crystal; symmetry; system; theory; remark; result
MoSiV; No. 46; -; LDA (VWN); -; average DOS within approximately ±0.2 eV of the Fermi level 0.955 states/eV per atom
Na3BiSe4; Cmmm; -; HSE06; doubtful; average DOS within approximately ±0.2 eV of the Fermi level 0.329 states/eV per atom
C4HfTi4; No. 87; -; OFR2; -; average DOS within approximately ±0.2 eV of the Fermi level 0.278 states/eV per atom
CdCo2P2; No. 139; -; PBEsol; -; "average DOS within approximately ±0.2 eV of the Fermi level 0.607 states/eV per atom; stiffness matrix element C11 239.0 GPa; stiffness matrix element C12 114.2 GPa; stiffness matrix element C13 129.8 GPa; stiffness matrix element C33 281.9 GPa; stiffness matrix element C44 38.33 GPa"
GaLaNi; No. 129; -; vdW-DF3-opt2; -; average DOS within approximately ±0.2 eV of the Fermi level 0.645 states/eV per atom
CGeSi2; No. 186; (0001) in-plane biaxial strain of -0.75%; PBEsol; -; "average DOS within approximately ±0.2 eV of the Fermi level 0.227 states/eV per atom; strain energy 1.150 meV atom⁻¹; mean in-plane stress σ_∥ (positive = tensile) -1.478 GPa"
Co2Ge2Lu; No. 139; ε_[001] = +1.5%, uniaxial; LDA; -; "average DOS within approximately ±0.2 eV of the Fermi level 0.549 states/eV per atom; strain energy 1.333 meV atom⁻¹; tension-positive uniaxial stress 2.386 GPa"
CoMo; No. 221; -; SCAN; not the ground state; "average DOS within approximately ±0.2 eV of the Fermi level 0.811 states/eV per atom; spin polarization near the Fermi level 11.22 %; max. atomic spin moment m_s 1.821 Bohr magnetons"
LaNRu2Si2; No. 139; -; PBEsol; -; "average DOS within approximately ±0.2 eV of the Fermi level 0.294 states/eV per atom; Hill-averaged shear modulus G_H 63.73 GPa; Hill-averaged Young's modulus 171.3 GPa; stiffness matrix element C11 248.8 GPa; stiffness matrix element C12 128.4 GPa; stiffness matrix element C13 156.5 GPa"
CoGe2N2S2; No. 12; pressurized to 2 GPa; rVV10; -; average DOS within approximately ±0.2 eV of the Fermi level 0.412 states/eV per atom
AuMoZr2; No. 123; -; PBEsol; -; "average DOS within approximately ±0.2 eV of the Fermi level 0.788 states/eV per atom; mean magnitude of the group velocity on the Fermi surface 3.974 10⁵ m/s"
BCa2Pt; No. 160; -; mBEEF; -; average DOS within approximately ±0.2 eV of the Fermi level 0.794 states/eV per atom
HfSTe; P3m1; -; rVV10; -; average DOS within approximately ±0.2 eV of the Fermi level 0.201 states/eV per atom
CGe3Si2Sn2; No. 38; ε_[001] = -1.5%, uniaxial; PBEsol; doubtful: the k-mesh, or the interpolation on it, may be too coarse; average DOS within approximately ±0.2 eV of the Fermi level 0.158 states/eV per atom
Al2BiInP2; No. 156; -; PBEsol; doubtful; average DOS within approximately ±0.2 eV of the Fermi level 0.474 states/eV per atom
TiVGe; I4/mmm; -; HSE06; -; average DOS within approximately ±0.2 eV of the Fermi level 0.427 states/eV per atom